{"compound": "potassium hydrogen cyanamide (CHKN₂)", "space_group": "P2₁2₁2₁", "method": "r²SCAN+rVV10 shifted to the HSE06 gap", "a-axis refractive index at 589 nm": 1.75, "refractive index nb at 589 nm": 1.66, "index of refraction along c at a wavelength of 589 nm": 1.66}
{"compound": "Cr₂VS₄", "space_group": "C2/m", "method": "r²SCAN shifted to the HSE06 gap", "refractive index at 22° from [001] at a wavelength of 589 nm": 3.83, "index of refraction at 22° to the b-axis for a wavelength of 589 nm": 4.13, "589 nm index of refraction with vibration direction approximately normal to (100)": 4.52}
{"compound": "Ba₆As₂PN", "space_group": "P2₁/c", "method": "r²SCAN+rVV10 shifted to the HSE06 gap", "n (λ = 589 nm, E at 3° to a)": 3.45, "n (λ = 589 nm, E nearly ⊥ ab)": 3.51, "refractive index nb at 589 nm": 3.69}
{"compound": "C₁₃H₁₅NO₃", "space_group": "P1̄", "method": "r²SCAN+rVV10 shifted to the HSE06 gap", "n (λ = 589 nm, E at 50° to a)": 1.56, "refractive index at 50° from [001] at a wavelength of 589 nm": 1.80, "n (λ = 589 nm, E at 44° to a)": 2.01}
{"compound": "Cs3LaHo2Se6", "space_group": "C2/m", "method": "r²SCAN+rVV10 shifted to the HSE06 gap", "RI (λ = 589 nm, ⊥ ab plane)": 2.34, "refractive index nb at 589 nm": 2.44, "a-axis refractive index at 589 nm": 2.44}
{"compound": "Mg2BiH", "space_group": "Pnma", "method": "r²SCAN shifted to the HSE06 gap+SOC", "a-axis refractive index at 589 nm": 5.14, "refractive index nb at 589 nm": 4.50, "index of refraction along c at a wavelength of 589 nm": 4.57}
{"compound": "barium arsenide (Ba₃As₂)", "space_group": "I4̄2d", "method": "r²SCAN+rVV10 shifted to the HSE06 gap", "n(E ⊥ c) at 589 nm": 3.61, "index of refraction along c at a wavelength of 589 nm": 3.64}
{"compound": "isokite (CaMg(PO₄)F)", "method": "r²SCAN shifted to the HSE06 gap", "a-axis refractive index at 589 nm": 1.61, "RI (λ = 589 nm, ⊥ ab plane)": 1.61, "refractive index nb at 589 nm": 1.63, "observed": "refractive index = 1.594 (isokite, at 589 nm, monoclinic)"}
{"compound": "KBiTe₂O₈", "space_group": "C2/c", "method": "r²SCAN shifted to the HSE06 gap", "refractive index nb at 589 nm": 2.07, "n (λ = 589 nm, E at 15° to a)": 2.08, "refractive index at 55° from [001] at a wavelength of 589 nm": 2.15}
{"compound": "C₁₂H₁₃NO₄S", "space_group": "P1̄", "method": "r²SCAN+rVV10 shifted to the HSE06 gap", "index of refraction at 33° to the b-axis for a wavelength of 589 nm": 1.59, "refractive index at 12° from [001] at a wavelength of 589 nm": 1.83, "n (λ = 589 nm, E at 35° to a)": 1.97}
{"compound": "CsK₂IrO₄", "space_group": "I4/mmm", "method": "r²SCAN shifted to the HSE06 gap", "n(E ⊥ c) at 589 nm": 2.29, "index of refraction along c at a wavelength of 589 nm": 1.73}
{"compound": "RbAuBr₂Cl₂", "space_group": "C2/c", "method": "r²SCAN+rVV10 shifted to the HSE06 gap", "589 nm index of refraction with vibration direction approximately normal to (100)": 2.23, "refractive index at 8° from [001] at a wavelength of 589 nm": 2.40, "refractive index nb at 589 nm": 2.70}